DFT results

With one-shot HSE06 on r2SCAN+rVV10 orbitals and geometries, we obtain for a free-standing (111) film of 6 cation layers cut from cubic (fluorite, Fm-3m) CeO2 (1×2 cell, bare, doped with 1 Zr for Ce per 102 Å² cell, dopants in the second cation layer) (remark: the same calculation in r2SCAN+rVV10 missed its lab check) a segregation energy from the film's middle (negative if favorable) of -0.039 eV per Zr.